1. InGaZnO₄ [No. 10], vacancy–vacancy complex (VIn–VO), ordered-cation model, In site coordinated by 6 O at 2.19 Å on average and O site by 3 In and 1 Zn at 2.12 Å on average, total magnetization 1 μB (q = +2) and 2 μB (q = +1), q = +2 in a metastable geometry: HISS (remark: may be a broken-symmetry spin state; one charge is never the lowest (negative U); this method missed its lab check) (+/2+) level relative to the valence band maximum 0.39 eV, (+/2+) level's depth below the conduction band minimum 3.65 eV
2. HfZrO₄ [No. 65], Zn substitutional on Zr (ZnZr): HSE06 (remark: the host's gap may be too narrow) (2+/3+) level relative to the valence band maximum 0.79 eV, (2+/3+) level's depth below the conduction band minimum 4.53 eV, (2-/2+) level relative to the valence band maximum 0.96 eV, (2-/2+) level's depth below the conduction band minimum 4.36 eV
3. wurtzite CdSe [P63mc], interstitial H: HSE06 + a hydrogenic model with r²SCAN's band mass (remark: spin-orbit coupling matters here, and is left out) (0/+) level relative to the valence band maximum 1.57 eV, (0/+) level's depth below the conduction band minimum 0.02 eV
4. ferroelectric LiNbO₃, Ti substitutional on Nb (TiNb): r²SCAN with HSE06 band edges (remark: less sure for a partly filled d or f shell; the host's gap is unsure; this method missed its lab check) (2+/3+) level relative to the valence band maximum 0.94 eV, (2+/3+) level's depth below the conduction band minimum 4.09 eV
5. in-plane V_S–V_S complex in freestanding single-layer 2H-MoS₂: rev-vdW-DF2 (remark: such values missed their lab check) (-/0) level relative to the valence band maximum 1.47 eV, (-/0) level's depth below the conduction band minimum 0.25 eV, absolute (0/-1) transition level (vacuum level = 0) -4.69 eV, (2-/-) level relative to the valence band maximum 2.36 eV, (2-/-) level's depth below the conduction band minimum -0.64 eV, absolute (-1/-2) transition level (vacuum level = 0) -3.80 eV
6. h-BN, Se substitutional on N (SeN): r²SCAN+rVV10 with HSE06 band edges (remark: the host's gap may be too narrow; this method missed its lab check) (0/+) level relative to the valence band maximum 3.77 eV, (0/+) level's depth below the conduction band minimum 1.74 eV, (-/0) level relative to the valence band maximum 4.29 eV, (-/0) level's depth below the conduction band minimum 1.22 eV
7. O2 on Se's site in free-standing monolayer 2H-WSe2: r²SCAN+rVV10 + SOC (remark: such values missed their lab check) (-/0) level relative to the valence band maximum 1.68 eV, (-/0) level's depth below the conduction band minimum -0.27 eV, absolute (0/-1) transition level (vacuum level = 0) -3.40 eV
8. Si₂N₂O [No. 36], F–O complex (FO–ON), lowest-energy configuration for each charge state: r2SCAN (remark: the pair may not be bound; its two charges lie on unlike sites or axes; not checked against measurements) (0/2+) level relative to the valence band maximum 1.89 eV, linear pressure coefficient of ε(+2/0) − E_VBM 11 meV/GPa, shift per unit pressure of the (+2/0) trap depth measured from the conduction band edge, E_C − E_T 55 meV/GPa